Computed values

At the PBEsol+D3(BJ) level, the (010) BiCuSrS3 surface (P21/m) (7.9 Å film) (remark: doubtful: it includes the strain energy of another functional's geometry) shows a surface energy of 0.98 J/m².

At the r²SCAN level, a neutral Zn-on-B antisite defect in Zn2Ir2LaB (P4/mmm) (24-atom cell) shows a mean outward shift of the defect site's first shell of neighbours of 0.118 Å and a largest shift of a host atom of 0.568 Å.